DFT results

According to r2SCAN, Sn6STe5 [P-3m1] (-4.5% biaxial strain parallel to (10-10)) has a mean in-plane stress, positive in tension of -3.420 GPa. According to HSE06, Cu2CdTiSTe3 [Cm] has an electron effective mass of 0.74 m_e. According to r2SCAN, Zr2CN [P3m1] (cell parameters taken from Ti2CN) has a mean distance to the nearest neighbour of 2.131 Å and a mean distance from the Zr site to its 6 nearest neighbours of 2.140 Å. According to PBEsol, K2CdTiO4 [I-4] has a formation energy of -2.09 eV/atom.